{"compound": "TiAlN2", "space_group": "I41/amd", "system": "interstitial C, another low site, C takes a site of N and pushes that atom out, C next to 3 Al and 3 Ti, host N displaced off the lattice sites, 0.04 Å from the nearest ideal N site", "method": "r²SCAN", "smallest ħω of the three localized C modes in a rigid host lattice [meV]": 80, "energy quantum of the second-highest of the three localised carbon vibrations with the host held fixed [meV]": 84, "highest C vibrational frequency ħω in the rigid-lattice approximation [meV]": 89}
{"compound": "NNb2", "space_group": "#162", "system": "carbon hopping between interstitial positions, at rest: C in a N site, N expelled, highest 3D-diffusion saddle, C with 4 Nb neighbours, host N off lattice sites", "method": "r²SCAN", "lower vibrational energy ħω of C perpendicular to the migration path (host atoms fixed) [meV]": 26, "higher vibrational energy ħω of C perpendicular to the migration path (host atoms fixed) [meV]": 118}